Within CCSD(T)//PBE0-D3(BJ), the gas-phase reaction Rh(MeCp)(chd) → Rh(cyclo[CH2CHCHCHCHCH]) + cyclo[C(CH3)CHCH2CHCH] (chd: 1,3-cyclohexadiene) (remark: the same calculation in ωB97M-V missed its lab check on main-group barriers; the saddle lies below the separated products) is found to have an activation enthalpy at 298 K (one step) of 308.8 kJ/mol. Within ωB97M(2)//PBE0-D3(BJ), the gas-phase reaction PBr3 + H2O → PBr2(OH) + HBr (remark: not checked against measurements; the barrier from the reactants' complex may be much higher) is found to have a ΔH‡ (298 K), one step, relative to separated reactants of 179.6 kJ/mol. gas-phase Si2H6 activation by IrCl(CO)3 through oxidative addition to yield Ir(SiH3)2Cl(CO)3 was studied in PW6B95-D3(BJ)//ωB97X-D3(BJ) (remark: the same calculation in ωB97M-V missed its lab check on activation energies), where its enthalpy of activation at 298 K (singlet pathway, from separated reactants) equals 38.9 kJ/mol. Within ωB97M-V//PBE0-D3(BJ), the gas-phase reaction MoO2(acac)2 + H2 → MoO2H(acac) + Hacac (acac: acetylacetonato) (remark: not checked against measurements) is found to have a ΔH‡ (298 K), one step, relative to separated reactants of 152.1 kJ/mol, a single-step activation free energy from separated reactants at 298 K and 1 bar of 183 kJ/mol, a single-step activation free energy from separated reactants at 500 K and 1 bar of 206 kJ/mol and a single-step activation free energy from separated reactants at 700 K and 1 bar of 229 kJ/mol. the gas-phase reaction TiCl3(NHEt) → TiCl3(NH2) + C2H4 was studied in ωB97M-V//PBE0-D3(BJ) (remark: not checked against measurements), where its enthalpy of activation at 298 K (one step) equals 299.3 kJ/mol, its Gibbs activation energy of the one-step reaction at 298 K and 1 bar equals 298 kJ/mol, its Gibbs activation energy of the one-step reaction at 500 K and 1 bar equals 297 kJ/mol and its Gibbs activation energy of the one-step reaction at 700 K and 1 bar equals 295 kJ/mol. the gas-phase abstraction Ir(EtCp)(chd) + CH3 → Ir(cyclo[C(CH2CH2)CHCHCHCH])(chd) + CH4 (chd: 1,3-cyclohexadiene) was studied in r2SCAN-D4//ωB97X-D3(BJ) (remark: the same calculation in ωB97M-V missed its lab check on activation energies), where its activation enthalpy at 298 K relative to the separated reactants on the doublet surface equals 43.4 kJ/mol. Within PW6B95-D3(BJ)//ωB97X-D3(BJ), the gas-phase silylation Nb((CH3)3CN)(N(CH3)2)3 + SiH4 → Nb((CH3)3CN)(N(CH3)2)2(SiH3) + HN(CH3)2 (remark: not checked against measurements) is found to have an enthalpy of activation at 298 K (singlet pathway, from separated reactants) of 114.2 kJ/mol. the gas-phase reaction Ag(NMe2) → AgH + MeN=CH2 was studied in r2SCAN-D4//PBE0-D3(BJ) (remark: not checked against measurements), where its enthalpy of activation at 298 K (one step) equals 145.1 kJ/mol. Within ωB97M(2)//PBE0-D3(BJ), the gas-phase reaction MoHCl4 → MoCl3 + HCl (remark: not checked against measurements; the products need a change of spin) is found to have an enthalpy of activation at 298 K (one step) of 100.8 kJ/mol. Within ωB97M-V//PBE0-D3(BJ), the gas-phase reaction Al(CH3CH(CH2)CH3)2(Me-amd) → Al(CH3CH(CH2)CH2)(Me-amd) + CH3CH(CH3)CH3 (Me-amd: N,N'-dimethylacetamidinate) (remark: this method missed its lab check on main-group barriers) is found to have an activation enthalpy at 298 K (one step) of 243.3 kJ/mol. Within r2SCAN-D4//PBE0-D3(BJ), the gas-phase reaction Mo(OMe)5 → MoH(OMe)4 + HCHO (remark: not checked against measurements; the saddle lies below the separated products) is found to have an enthalpy of activation at 298 K (one step) of 187.5 kJ/mol. the gas-phase reaction SiHCl3 + HN(CH3)2 → SiHCl2N(CH3)2 + HCl was studied in r2SCAN-D4//ωB97X-D3(BJ) (remark: the same calculation in ωB97M-V missed its lab check on activation energies; the saddle lies below the separated products), where its enthalpy of activation at 298 K (singlet pathway, from separated reactants) equals 6.9 kJ/mol. gas-phase silyl group transfer between MoOCl4 and SiH4 producing MoO(SiH3)Cl3 and HCl was studied in r2SCAN-D4//ωB97X-D3(BJ) (ωB97X-V for some structures) (remark: not checked against measurements), where its enthalpy of activation at 298 K (singlet pathway, from separated reactants) equals 110.4 kJ/mol. Within ωB97M-V//ωB97X-D3(BJ), the gas-phase silylation Mo((CH3)3CN)2(N(CH3)2)2 + SiH4 → Mo((CH3)3CN)2(N(CH3)2)(SiH3) + HN(CH3)2 (remark: not checked against measurements) is found to have an enthalpy of activation at 298 K (singlet pathway, from separated reactants) of 124.5 kJ/mol. Within PBE0-D3(BJ), the gas-phase reaction ZnEt2 + HF → ZnEtF + C2H6 (remark: not checked against measurements; the barrier from the reactants' complex may be much higher) is found to have a ΔH‡ (298 K), one step, relative to separated reactants of 23.4 kJ/mol and an activation entropy ΔS‡ at 298 K and 1 bar, elementary step, referenced to the isolated reactants of -136 J/(mol K). the gas-phase reaction TiMe4 + NH3 → TiMe3(NH2) + CH4 was studied in ωB97M(2)//PBE0-D3(BJ) (remark: not checked against measurements; the barrier from the reactants' complex may be much higher), where its ΔH‡ (298 K), one step, relative to separated reactants equals 52.4 kJ/mol.